HgAsP [R3m] by DFT-PBEsol -> a 3.393 Å, lattice parameter c 21.30 Å, density 7.191 g cm⁻³, mean distance to the closest neighbouring atom 2.696 Å, shortest interatomic distance d_min 2.368 Å
Ag3BiCsRb2Sb [R3m] by PET-MAD-S 1.6 (machine-learned potential) -> ΔE_f -0.39 eV per atom
chalcopyrite silver aluminium telluride, point defect Cr_{Ag}, site fraction 1/8 by DFT-PBEsol -> substitution energy 1.36 eV
CdHg2S3 [C2], neutral point defect Vac_{S} (3-fold site), 24-atom supercell, elemental reference states by rVV10 -> defect formation energy 1.53 eV
Hg2Zn2STe3 [Cm] by r²SCAN+D4 (remark: doubtful: the gap is so narrow that the bands may be inverted) -> effective mass of electrons 0.04 m_e
Ni5Sn7 [I4mm], point defect In_{Sn} (site 3 of 3), site fraction 1/21 by hybrid DFT (HSE06) -> substitution energy -0.37 eV
BaGaZn3 [I4mm], neutral point defect Vac_{Ba}, calculated in a cell of 25 atoms by DFT (r2SCAN) -> average outward displacement of the defect's nearest neighbors -0.075 Å, maximum atomic displacement in the host lattice 0.267 Å
F4Fr5H [I4/m] by B1WC -> calculated largest energy gap near the Fermi level 3.779 eV, calculated gap between the highest occupied and lowest unoccupied levels 3.779 eV
Cu3Pt [Pm-3m], point defect Ca_{Cu}, site fraction 1/24 by hybrid DFT (HSE06) -> substitution energy -0.22 eV
S4VZr [Pc] by hybrid DFT (HSE06) (remark: doubtful) -> calculated energy band gap 0.35 eV
Rb2TeO4 [I4/mmm], neutral Rb vacancy, 35-atom cell, from the pure elements by MACE-MPA-0 (machine-learned potential) -> defect formation energy 3.32 eV
Ge2MgRu2 [I4/mmm], point defect Li_{Mg}, site fraction 1/5 by DFT (r2SCAN) -> a 4.183 Å, lattice parameter c 9.679 Å, average distance from the dopant site to its 18 nearest neighbors 3.251 Å, ΔV/V (per-atom volumes) -0.056 %
InPt3 [P6_3/mmc], (0001) surface, 11.5 Å thick layer by DFT (LDA) (remark: doubtful: it includes the strain energy of another functional's geometry) -> surface energy γ 1.76 J/m2
Ir2Ti2Y, (100) slab, slab thickness of about 8 Å, indexed in the ordered cell, Ir atoms nearest the surface replaced with Pt by DFT-PBEsol -> electronic DOS in a window of about ±0.2 eV centered on the Fermi energy 1.166 states/eV per atom, near-E_F spin polarization -0.02 %, highest spin magnetic moment among all atomic sites 0.293 Bohr magnetons
ordered Mg0.125Zn0.875O [I-4m2] by DFT (r2SCAN) -> strong-absorption onset (α = 10 μm⁻¹) 3.323 eV, optical reflectivity at a wavelength of 589 nm 11.13 %, refractive index at a wavelength of 589 nm 1.979, optical constant k at λ = 589 nm 0.180, refractive index at a wavelength of 193 nm 2.002, optical constant k at λ = 193 nm 0.416
NiCu [C2/m], (001) surface, 12.7 Å film by EAM (force field) -> surface energy γ 1.73 J/m2
1T-chromium ditelluride, two-dimensional structure, 1 layer thick by DFT (LDA) -> net spin moment 0.78 μB per atom
IrAs3 [Im-3], Ni substituting for Ir, 1 in 8 by PET-OMat-S (machine-learned potential) -> substitution energy 0.94 eV
BaCu2Rh [R3m], neutral point defect Rh_{Cu} (site 2 of 2), 32-atom supercell, elemental reference states by PET-OMAD-S (machine-learned potential) -> defect formation energy 0.17 eV
Ir5Pd [P-3m1], point defect Pt_{Pd}, 25% Pt-doped by AM05 -> electronic DOS in a window of about ±0.4 eV centered on the Fermi energy 1.004 states/eV per atom
AlGa6N7 [Cm], neutral point defect Vac_{Ga} (site 3 of 6), calculated in a cell of 28 atoms by DFT (LDA) -> cell spin magnetic moment 3 Bohr magnetons, highest spin magnetic moment among all atomic sites 0.692 Bohr magnetons
LuSn2Zn [P4/nmm], (100) surface, 6.4 Å thick layer by DFT-PBEsol -> work function φ 4.31 eV
cotunnite HfO2 [Pnma], In substituting for Hf, 1 in 8 by DFT (r2SCAN) (remark: doubtful) -> substitution energy 8.11 eV
Bi2IrLiO6 [R3], point defect Sb_{Bi} (site 2 of 2), site fraction 1/6 by DFT (r2SCAN) -> a 5.546 Å, lattice parameter c 14.19 Å, average distance from the dopant site to its 6 nearest neighbors 2.065 Å, ΔV/V (per-atom volumes) -0.176 %